[r²SCAN+rVV10] CsGdZnSe₃ [Cmcm]: shear modulus = 18 GPa, Young's modulus E = 45 GPa
[DFT (r2SCAN)] CsAlGeO₄ [Pma2]: shear modulus = 23 GPa, Young's modulus E = 60 GPa